First-principles data

Formula & Case & Method & Remark & ECN(O) & Mean bond length at O sites [Å] \\
\hline
rs-Zn$_{0.67}$Mg$_{0.33}$O with 4.17 cation% Sr & stress-free, one quasi-random Zn30Mg16Sr2O48 cell & r2SCAN+rVV10 & - & 5.8 & 2.131 \\
polar Pca2₁ phase of ZrO$_2$ with 6.25 cat.% Ge and 6.25 cat.% Ce & stress-free, one quasi-random Zr28Ge2Ce2O64 cell & r2SCAN+rVV10 & - & 3.1 & 2.119 \\
Sr/Mo co-doped tetragonal HfO$_2$ (P42/nmc) with 3.12% Sr and 3.12% Mo on the cation sites & stress-free, one quasi-random Hf30SrMoO64 cell & r2SCAN+rVV10 & the tetragonal cell is distorted, and is tetragonal only on average & 3.2 & 2.116 \\